First-principles data

DFT (LDA) predicts that Zr3Ir2PdAl3 [P-62m] (constrained to the Zr3Co2PdAl3 lattice) has a density of states within about 0.2 eV of the Fermi energy of 0.404 states/eV per atom. revTPSS gives Sr2RhCdN [P4/mmm] (-1% uniaxial deformation along [001]) a density of states within about 0.2 eV of the Fermi energy of 0.404 states/eV per atom. TM gives KZrCl3 [P63/mmc] (remark: doubtful) a density of states within about 0.2 eV of the Fermi energy of 0.415 states/eV per atom. TM predicts that Cd3PbTe4 [Pm-3m] (constrained to the Hg3PbTe4 lattice) has a density of states within about 0.2 eV of the Fermi energy of 0.239 states/eV per atom. mBEEF predicts that VMnCoPd [Pmmm] (constrained to the VMnCoNi lattice) (remark: doubtful) has a density of states within about 0.2 eV of the Fermi energy of 0.597 states/eV per atom, a mean Fermi velocity ⟨vF⟩ of 3.814 10⁵ m/s, a spin polarization near the Fermi level of -46.26 % and a largest atomic spin magnetic moment of 2.883 μ_B. DFT-r2SCAN predicts that Zr5Pt4Au [P4/mmm] has a density of states within about 0.2 eV of the Fermi energy of 0.922 states/eV per atom. DFT-PBEsol predicts that CaSr2PdO5 [Immm] (constrained to the BaSr2PdO5 lattice) has a density of states within about 0.2 eV of the Fermi energy of 0.416 states/eV per atom. DFT-PBEsol predicts that Zn2Ge3 [C2/m] has a density of states within about 0.2 eV of the Fermi energy of 0.371 states/eV per atom.